1. low-density amorphous InGaZnO4 (4.75 g/cm³), Ga atom (neighbours O at 1.81, 1.85 and 1.87 Å; H at 1.60 Å; nearest metal Zn at 2.84 Å; 1.6 Å from the defect) at an O vacancy holding one H (charge -1; as H on metal; the missing O was bonded to 2 In and 1 Ga; nearest metals Ga at 1.8 Å, In at 2.2 Å, Zn at 2.7 Å, Ga at 3.0 Å and In at 3.2 Å): r2SCAN meta-GGA (remark: such values missed their lab check; a learned potential made the glass; it may ionize in a larger cell; metals trap two of the electrons, and in HSE06 such forms are almost never as stable as charge +1) ⁷¹Ga quadrupole coupling constant (C_Q) -12.2 MHz, ηQ 0.71